DFT-r2SCAN run on Ni₉Pt₂Sb (P4/mmm) finished: resistivity times mean free path along worst axis = 13.3 ×10⁻¹⁶ Ω m², spin polarisation of current = 56 %
DFT-r2SCAN run on Ba₂IrAu (P2₁/m) finished: resistivity times mean free path along worst axis = 36.2 ×10⁻¹⁶ Ω m²
DFT-r2SCAN run on CaPd₄Ga₂Al (R3̄m) finished: resistivity times mean free path along worst axis = 15.3 ×10⁻¹⁶ Ω m²
r²SCAN+U+rVV10 run on CsSrMn₂I₈ (P3̄) finished: resistivity times mean free path along worst axis = 290 ×10⁻¹⁶ Ω m², spin polarisation of current = 100 %
r²SCAN+rVV10 run on SrCaIrGa (R3m) finished: resistivity times mean free path along worst axis = 22.4 ×10⁻¹⁶ Ω m²
DFT-r2SCAN run on Y₂Pd₅Ga (I4mm) finished: resistivity times mean free path along worst axis = 30.6 ×10⁻¹⁶ Ω m²
DFT-r2SCAN run on ZrTaC (P3m1) finished: resistivity times mean free path along worst axis = 15.3 ×10⁻¹⁶ Ω m², spin polarisation of current = -17 %
DFT-r2SCAN run on TaNi₆Ga (P6̄m2) finished: resistivity times mean free path along worst axis = 37.0 ×10⁻¹⁶ Ω m²
DFT-r2SCAN run on LaY (R3m) finished: resistivity times mean free path along worst axis = 56.0 ×10⁻¹⁶ Ω m², spin polarisation of current = 0.0 %
DFT-r2SCAN run on Ca₂MgRh₄Ge₃ (P4̄m2) finished: resistivity times mean free path along worst axis = 20.9 ×10⁻¹⁶ Ω m²
DFT-r2SCAN run on Zr6PtC4 (Cmcm) finished: resistivity times mean free path along worst axis = 61.9 ×10⁻¹⁶ Ω m²
DFT-r2SCAN run on SrCu₂BSe₄ (I4̄2m) finished: resistivity times mean free path along worst axis = 33.7 ×10⁻¹⁶ Ω m²
r²SCAN+rVV10 run on iron germanium telluride (P6₃/mmc) finished: resistivity times mean free path along worst axis = 53.6 ×10⁻¹⁶ Ω m², spin polarisation of current = 66 %
DFT-r2SCAN run on La3MgIn12 (P4/mmm) finished: resistivity times mean free path along worst axis = 27.6 ×10⁻¹⁶ Ω m²
DFT-r2SCAN run on Mg2In5 (I4/mmm) finished: resistivity times mean free path along worst axis = 31.0 ×10⁻¹⁶ Ω m²
DFT-r2SCAN run on Hf6ZnAl (P4/mmm) finished: resistivity times mean free path along worst axis = 16.1 ×10⁻¹⁶ Ω m²
DFT-r2SCAN run on Ca₂La₃Ni₂ (C2/m) finished: resistivity times mean free path along worst axis = 54.6 ×10⁻¹⁶ Ω m²
DFT-r2SCAN run on Y2Ir2Al (Immm) finished: resistivity times mean free path along worst axis = 34.7 ×10⁻¹⁶ Ω m²
DFT-r2SCAN run on Y6CS5 (C2/m) finished: resistivity times mean free path along worst axis = 20.1 ×10⁻¹⁶ Ω m²
DFT-r2SCAN run on CaLaRhPd (Amm2) finished: resistivity times mean free path along worst axis = 110 ×10⁻¹⁶ Ω m²
DFT-r2SCAN run on SrAgAu2Ga (I-4m2) finished: resistivity times mean free path along worst axis = 22.5 ×10⁻¹⁶ Ω m²
DFT-r2SCAN run on Zr₂Ni₂Ga (P4/mbm) finished: resistivity times mean free path along worst axis = 26.8 ×10⁻¹⁶ Ω m²
DFT-r2SCAN run on Zr₃Co₈Pt (R3m) finished: resistivity times mean free path along worst axis = 26.2 ×10⁻¹⁶ Ω m², spin polarisation of current = 69 %
DFT-r2SCAN run on SrPdAs₂ (Cmcm) finished: resistivity times mean free path along worst axis = 49.8 ×10⁻¹⁶ Ω m²